DFT results

* Ir(111), with a quarter layer of O in fcc hollows (2×2), Pt atom (in C9H15Pt; bonded to 8 C) of the adsorbed product of the step Pt(MeCp)Me3 → C9H15Pt* + H* (Pt(MeCp)Me3 dissociates at a C-H bond of the ring's methyl), coverage 0.98 per nm²: r²SCAN+rVV10 (remark: the product may have lower forms) shortest Pt–C bond length 2.05 Å, max. Pt-C bond distance 2.43 Å, perpendicular height above the outermost heavy atom of the adsorbate-free substrate 3.5 Å